amorphous HfSiO<sub>4</sub> network, reaction Hf-O + CH3OH → Hf-OCH3 + H-O of one molecule with one Hf-O bond, lowest found in a search over such bonds by PBE0-D3(BJ) on r2SCAN+rVV10 geometries (remark: barely checked against measurements; a learned potential made the glass; probably about 0.2 eV too low, to judge by coupled cluster on molecules; the search is unsure in glasses with a metal) → E(TS) − E(free molecule) − E(empty glass) -0.56 eV
wurtzite gallium nitride, complex formed by an arsenic dopant on a nitrogen site and a scandium dopant on a gallium site, charge +2, spin 1, about Cs symmetry, nucleus: Ga with 3 N at 1.89 to 1.91 Å and 1 As at 2.39 Å, 2.39 Å from the atom with the most spin by HSE06 (remark: the isotropic part lacks core polarization) → gallium-69 contact hyperfine constant -71.8 MHz, axial hyperfine coupling constant b of ⁶⁹Ga (with A∥ = a + 2b) 13.2 MHz
the gas-phase ligand exchange Ru(C2H5)Cp(CO)2 + Al(CH3)3 → Ru(C2H5)(CH3)(CO)2 + Al(CH3)2Cp by ωB97M-V//ωB97X-D3(BJ) (ωB97X-V for some structures) (remark: not checked against measurements; DFT didn't confirm the whole path) → 298 K enthalpy of the transition structure for elementary step 1 of 2 on the singlet PES relative to infinitely separated reactants 112.0 kJ/mol
monoclinic HfO2 (P21/c), N on O's site next to N on O's site, on the O site with 3 Hf neighbours at a mean 2.08 Å and the O site with 3 Hf neighbours at a mean 2.08 Å, net spin 1 μB at charge +3 and 2 μB at charge +2, in a metastable form at charge +2 by HISS (remark: it has rearranged away from the named sites; the host also self-traps holes; such values missed their lab check) → photoluminescence linewidth at 0 K for recombination of a valence-band hole with the defect in charge state +2 0.63 eV
In-Ga-Zn oxide (amorphous, 3:2:1 metal atomic ratio), O atom (bonded to 3 In; 3.05 Å from the defect) at interstitial H (charge -1; as a hydroxyl; nearest metals Ga at 2.6 Å, In at 2.7 Å, In at 2.8 Å, In at 3.0 Å and In at 3.4 Å) by r²SCAN (remark: such values missed their lab check; a learned potential made the glass; it may ionize in a larger cell; metals trap two of the electrons, and in HSE06 such forms are almost never as stable as charge +1) → ¹⁷O quadrupolar coupling constant C_Q 5.54 MHz, asymmetry parameter of the nuclear quadrupole interaction 0.54
β-silicon nitride (P6<sub>3</sub>/m), complex formed by a magnesium dopant on a silicon site and a phosphorus dopant on a silicon site, charge +1, spin 1, about C1 symmetry, nucleus: Si with 4 N at 1.71 to 1.74 Å, 1.74 Å from the atom with the most spin by HSE06 → integrated spin magnetization in the atom's Voronoi volume 0.005 electrons, atomic s spin population ρ<sub>s</sub> (PAW sphere) -0.003 electrons, atomic p spin population ρ<sub>p</sub> (PAW sphere) -0.007 electrons, d contribution to the site's PAW-sphere spin magnetisation 0.008 electrons
zinc-blende cadmium telluride, sodium interstitial by HSE06 + a hydrogenic model with r2SCAN's band mass (remark: a lower state may be missing; spin-orbit coupling matters here, and is left out; this method missed its lab check) → (1+/0) defect level above the top of the valence band 1.56 eV, (1+/0) defect level below the bottom of the conduction band 0.01 eV
amorphous In-Ga mixed oxide with a molar In-to-Ga ratio of 1:1, Ga atom (neighbours O at 1.81, 1.83, 1.85 and 1.87 Å; nearest metal Ga at 2.95 Å; 2.35 Å from the defect) at interstitial H (charge +1; as a hydroxyl; nearest metals Ga at 2.3 Å, Ga at 2.4 Å, Ga at 2.7 Å, Ga at 2.8 Å and In at 2.9 Å) by HSE06 ΔSCF on r2SCAN geometries (remark: not checked against measurements; a learned potential made the glass; without the cell's charged background, about 0.2 eV higher per unit of positive charge) → Ga 2p BE shift vs. mean Ga BE of the defect-free film 0.76 eV